Simulation summary

crystal  space group  case  theory  remark  result
bare Ta(110)  -  ordered monolayer of the thiol C11H24S (R-SH → RS* + ½ H2, R = undecyl)  optB88-vdW on rev-vdW-DF2 geometries  not checked against measurements; a small difference, which magnifies errors  reaction energy per added molecule (on going from 3.72 to 4.35 per nm², negative if favourable) -3.6 eV; reaction energy per added molecule (on going from 4.35 to 5.21 per nm², negative if favourable) -3.1 eV
monoclinic HfO2  P21/c  C on O's site next to Zr on Hf's site, charge +1, spin 1/2, on the O site with 3 Hf at a mean 2.08 Å, about C1 symmetry, nucleus: Hf with 7 O at 2.04 to 2.24 Å, 3.14 Å from the atom with the most spin  hybrid DFT (HSE06)  the isotropic part lacks core polarization  principal ¹⁷⁷Hf hyperfine value (smallest in size) 25.5 MHz; principal ¹⁷⁷Hf hyperfine value (middle in size) 25.9 MHz; principal ¹⁷⁷Hf hyperfine value (largest in size) 31.3 MHz
amorphous oxide with a metal composition of In:Ga:Zn = 2:1:1  -  In atom (bonded to 7 O; 2.95 Å from the defect) at interstitial H (charge -1; as a hydroxyl; nearest metals Ga at 2.2 Å, Zn at 2.3 Å, In at 2.4 Å, In at 3.0 Å and In at 3.0 Å)  DFT (r2SCAN)  not checked against measurements; a learned potential made the glass; it may ionize in a larger cell; metals trap two of the electrons, and in HSE06 such forms are almost never as stable as charge +1; without the cell's charged background, about 0.2 eV higher per unit of positive charge; with the core hole its sign may differ  initial-state In 1s binding-energy shift (relative to its element's mean in the defect-free film) 0.35 eV; initial-state In 1s binding-energy shift (relative to the same atom without the defect) 0.20 eV
orthorhombic ZrO2 (space group Pbca, antipolar)  -  in-plane lattice fixed to the polar phase's (011) plane at 0% biaxial strain, most stable orientation of this phase  DFT (r2SCAN)  not checked against measurements  energy relative to the polar Pca21 film -9.3 meV per formula unit
MgZnO2 (Pmc21) with Hf replacing 12.5% of the Zn atoms, i.e. 2.6×10²¹ Hf atoms per cm³  -  chemically ordered alloy, periodic neutral impurities, r2SCAN lattice of the undoped host  DFT (r2SCAN)  not checked against measurements; the host is distorted throughout the cell  mean linear lattice strain if the cell were freed 1.113 %; lattice strain along a if the cell were freed 0.105 %; lattice strain along b if the cell were freed 0.110 %; lattice strain along c if the cell were freed 3.123 %; linear lattice strain per dopant density 4.20 Å³; calculated change in the band gap from the dopants' lattice strain alone -0.144 eV
hydroxylated α-Al2O3(0001) surface with 15.3 bridging OH groups per nm²  -  band of the skeletal bend at C bonded to three C and Ru (the higher in wavenumber of 2 such; one mode per cell) at the reacting site after the step Ru(dmbd)(CO)3 → Ru(dmbd)(CO)2* + CO (dmbd = 2,3-dimethylbutadiene), cell covering 1.4 square nanometres  DFT-PBEsol  not checked against measurements; the product may have lower forms  infrared intensity (per cell, field normal to the surface) 0.2 km/mol
second transition state in the aqueous cleavage of the Si-O bond of Si(CH3)2-O in the ring Si(CH3)2O(SiH2O) (a cluster model of a low-k organosilicate) by water (helped by H3PO4)  -  3 further explicit waters, etchant at 1 mol/L, associative path; at this point: Si-O breaks and 2 H transfers  ωB97M-V/SMD//B3LYP-D4  -  Si-O Wiberg bond order (bond to the leaving group) 0.29; intrinsic atomic orbital charge on the central Si 1.64 e; intrinsic atomic orbital charge on the leaving O -0.99 e
the aqueous equilibrium [Zr(OH)4(H2O)2] + C6H6O ⇌ [Zr(C6H5O)(OH)3(H2O)2] + H2O  -  ligand, in any protonation state: phenolate  PBE0-D3(BJ)/SMD//B3LYP-D4 with no outer waters  not checked against measurements, and ωB97M-V/SMD's mean absolute error on binding constants is 9.3 log units  log10 of the equilibrium constant at 25 °C 2.7
(111) face of bare nickel  -  ordered monolayer of the carboxylic acid C13H26O2 (R-COOH → RCOO* + ½ H2, R = dodecyl)  rev-vdW-DF2  this kind of calculation missed its lab check  packing density with the lowest energy per molecule (out of 3.85, 4.81 and 5.5) 4.81 molecules/nm²
surface reaction CH3C(CH2)N_ads → CH3C(CH)N_ads + H_ads on NiSi(010) terminated by both Ni and Si atoms (axis convention b < a < c)  -  -  r2SCAN+rVV10//rev-vdW-DF2  not checked against measurements  reaction energy (each species adsorbed separately) 0.01 eV
amorphous oxide with a metal composition of In:Ga:Zn = 3:1:1  -  O atom (bonded to 3 In and 1 Zn; 3.77 Å from the defect) at interstitial H (charge -1; as H on metal; nearest metals Zn at 1.6 Å, In at 1.9 Å, In at 3.0 Å, In at 3.4 Å and In at 3.5 Å)  HSE06 on r2SCAN geometries  such values missed their lab check; a learned potential made the glass; usually not the lowest form at this charge; the sign means little, as η is near 1  quadrupole coupling C_Q of ¹⁷O -0.79 MHz
fluorine-doped 2H-WS2 (P63/mmc) at a doping level of 7.7×10²⁰ atoms/cm³ (2.08% S-site substitution)  -  bulk layered host, neutral dopants in periodic supercell geometry, lattice held at undoped r2SCAN+rVV10 values, site sym. m, w/o SOC  r2SCAN on r2SCAN+rVV10 geometries  not checked against measurements; another form is close in energy, and other methods may prefer it  magnetic moment per dopant 1 μB; magnetic moment on F 0.05 μB; magnetic moment on F's neighbors 0.68 μB
one Ca atom on free-standing monolayer GaS with one S vacancy in the upper face  -  at the transition state for passing through  r2SCAN+rVV10  -  deformation energy of the sheet 3.87 eV
one Ne atom on free-standing graphene with a V2 defect  -  at the top of the permeation barrier  r2SCAN+rVV10  -  widening of the opening (mean in-plane move of the nearest atoms away from the guest) 0.19 Å
Cu2O(111) (clean surface)  -  surface Cu atom (bonded to O, and to Cl of the adsorbate; 0.6 Å below the adsorbate-free surface's top heavy atom) beside reacted SiH2Cl2 (split into ClH2Si (on Cu and O) and Cl (on Cu)), 0.81 nm⁻² coverage  r2SCAN ΔSCF on r2SCAN+rVV10 geometries  its lab check passed, but had no case like this; another termination may be more stable; the surface is metastable, as it has a lower form; includes a rearrangement of the slab; its calibration, in a metal, may not carry over; other products may be lower; less sure for a transition metal in a compound  core-level Cu 2p3/2 binding energy (from the vacuum level of the adsorbate-free surface, calibrated to one measured line) 937.74 eV
surface reaction MoOCl_ad → MoO_ad + Cl_ad on Si-terminated Mo3Si(110) in the presence of 11.8 coadsorbed O per nm²  -  1.35 nm² of surface per periodic cell  harmonic transition-state theory on rev-vdW-DF2  this method missed its lab check on clean surfaces' barriers; the surface itself rearranges; the layer rearranges into a higher form than its reference, and a lower one may exist; the layer has a lower arrangement that the search missed; the barrier may be too high, as the path starts above the reactants' lowest state  log10 of the forward rate constant in s⁻¹ (200 °C) -5.5; log10 of the forward rate constant in s⁻¹ (300 °C) -2.4; log10 of the forward rate constant in s⁻¹ (400 °C) -0.2